Computed values

cubic YPo (001) (Fm$\bar{3}$m), 9.4 Å film by LDA (remark: doubtful: it includes the strain energy of another functional's geometry) → surface energy 0.52 J/m²
monoclinic HgAg$_2$GeS$_2$Se$_2$ (C2), neutral antisite S on the Se sublattice ($\mathrm{S_{Se}}$), 32-atom cell by r²SCANh → calculated widest gap near the Fermi level 0.852 eV, calculated gap between filled and empty levels 0.852 eV
trigonal SrH$_{12}$O$_6$Cl$_2$ (P321), Se on the Cl site ($\mathrm{Se_{Cl}}$), 1 in 4 by PET-OMat-S (machine-learned potential) → substitution energy 3.15 eV
orthorhombic AuRh$_2$Y$_5$ (Fmmm), In on the Au site ($\mathrm{In_{Au}}$), 1 in 4 by r2SCAN → density of states within about 0.4 eV of the Fermi level 0.823 states/eV per atom
SnTi$_2$, (10-10) film, about 8 Å thick, with Si for the outermost Sn by PBEsol → magnetic moment 0.14 μB per atom
monoclinic Mo$_8$Ti (100) (C2/m), 6.0 Å film by LDA → density of states within about 0.2 eV of the Fermi level 1.094 states/eV per atom
monoclinic V$_5$MnB$_8$ (C2) by PBEsol → magnetic moment 0.09 μB per atom
trigonal Al$_6$In$_2$P$_5$As$_3$ (P3m1) by HSE06 → calculated widest gap near the Fermi level 1.505 eV, calculated gap between filled and empty levels 1.505 eV
tetragonal AlRh$_9$V$_2$ (P4/mmm), Zn on the Al site ($\mathrm{Zn_{Al}}$), 1 in 4 by r²SCAN+SOC → density of states within about 0.4 eV of the Fermi level 0.777 states/eV per atom
triclinic Hf$_6$C$_3$N$_2$O (P$\bar{1}$), neutral C monovacancy ($\mathrm{V_{C}}$) (site 2 of 2), 36-atom cell by r2SCAN → mean outward shift of the defect site's first shell of neighbours 0.081 Å, largest shift of a host atom 0.102 Å
rhombohedral Mn$_3$Cr$_3$Te$_8$ (R$\bar{3}$m), S on the Te site ($\mathrm{S_{Te}}$) (next to 3 Cr and 1 Mn), 1 in 16 by HSE06 → net spin moment of the cell 46 μB, largest spin moment on one atom 4.530 μB
tetragonal Al$_2$AgCuPtRhTi$_2$ (I$\bar{4}$) by PET-OMat-S (machine-learned potential) → volume 15.0 Å³ per atom